Calculated properties

With DFT (r2SCAN), we obtain for a freestanding sheet of monoclinic MgMn2Cl6 (C2/m) (layer count 1) (remark: not the ground state) an electron affinity of 3.86 eV.